{"compound": "CePtSi", "space_group": "No. 109", "system": "at 4.5 GPa", "method": "SevenNet-0 (machine-learned potential)", "average volume per atom [A^3/atom]": 20.2}